- NbReSi (P-62m, #189): r2SCAN ρph(300 K) along the best-conducting direction (r2SCAN) 64.25 μΩ cm
- La3LuSe6 (Pnnm, #58): r2SCAN+rVV10 total (electronic + ionic) dielectric constant 18.9
- TaCrH3 (P4/nmm, #129), nonmagnetic calculation: r2SCAN mean atomic volume 7.4 Å3/atom
- LuOs3Si2 (P6/mmm, #191): a learned potential, which relaxed it where DFT didn't average atomic volume at the MLIP-relaxed geometry 15.83 Å3/atom, formation energy after relaxation with a machine-learned potential only -0.359 eV atom⁻¹, energy relative to competing phases after MLIP-only relaxation 200 meV/atom
- YGaBr (P-3m1): r2SCAN+rVV10 spectral bandwidth of optical hyperbolicity 0.00 eV, C* value in CIELAB colour space 13, lightness index L* 73, CIELAB red–green component 1, CIE b* 13, flat-surface solar absorptance 61 %
- NaRu2As2 (I4/mmm, #139): r2SCAN+rVV10 mean atomic volume 17.6 Å3/atom
- chalcopyrite zinc silicon arsenide: r2SCAN+D4 minimum splitting between the top two valence bands near the VBM 0.06 eV, smallest principal effective mass of holes 0.29 m₀, hole effective mass in the heaviest direction 0.40 m₀, energy separation between the highest and second-highest valence bands at the VBM k-point 0.14 eV, mean effective mass m* of the heavier charge carrier 0.35 m₀, electron–hole directional contrast 2.4
- Li2Pd2Al (R-3m): r2SCAN spectral bandwidth of optical hyperbolicity 0.00 eV, C* value in CIELAB colour space 5, lightness index L* 83, CIELAB red–green component 1, CIE b* 5, lowest principal plasma energy 5.82 eV